Calculated properties

Ge2SSe, sheet, +4% uniaxial strain along a shortest lattice vector
functional: DFT-LDA
electron affinity: 3.76 eV

CdI₂ (cadmium(II) iodide), two-dimensional (2D) nanosheet
functional: DFT-LDA
electron affinity: 4.01 eV

HfSSe, sheet, on the lattice of PtSSe
functional: DFT (PBEsol)
electron affinity: 5.11 eV

GeSe (germanium monoselenide), two-dimensional (2D) nanosheet
functional: DFT-LDA
electron affinity: 3.53 eV

TiNBr (titanium nitride bromide), two-dimensional (2D) nanosheet
functional: DFT (PBEsol)
electron affinity: 5.77 eV

PbCl₂ (lead(II) chloride), two-dimensional (2D) nanosheet, +0.5% uniaxial strain along a shortest lattice vector
functional: DFT (PBE)
electron affinity: 4.46 eV

Ga₂TeSe, two-dimensional (2D) nanosheet, +4.5% uniaxial strain along a shortest lattice vector
functional: DFT-LDA
remark: doubtful
electron affinity: 4.57 eV

TiS2, sheet
functional: DFT (r2SCAN)
electron affinity: 5.77 eV

Mo2SSe3, sheet, +4% uniaxial strain along a shortest lattice vector
functional: DFT (r2SCAN)
remark: doubtful
electron affinity: 4.15 eV

CaH₄ZnO₄, two-dimensional (2D) nanosheet
functional: DFT (r2SCAN)
electron affinity: 1.10 eV

MgP₂SnS₆, two-dimensional (2D) nanosheet, +0.8% biaxial strain in its plane
functional: DFT (r2SCAN)
electron affinity: 3.76 eV

Al₅InTe₃Se₃, two-dimensional (2D) nanosheet, +2% biaxial strain in its plane
functional: DFT-LDA
remark: doubtful
electron affinity: 3.93 eV

MoTe₂ (molybdenum ditelluride), two-dimensional (2D) nanosheet
functional: DFT-LDA
electron affinity: 3.88 eV

InGaS₂, two-dimensional (2D) nanosheet
functional: HSE06@PBE
remark: doubtful
electron affinity: 4.12 eV

Cu2MnBr6, sheet
functional: DFT (PBEsol)
electron affinity: 5.65 eV

GaSbSe₂Te, two-dimensional (2D) nanosheet
functional: hybrid DFT (HSE06)
remark: doubtful
electron affinity: 4.65 eV